crystal	symmetry	functional	total magnetic moment per atom [μB per atom]
Cs2PbI2Br2	I4/mmm	HSE06+D3	0.0
Cs2Mo3Te3	P-6m2, no. 187	PBEsol	0.0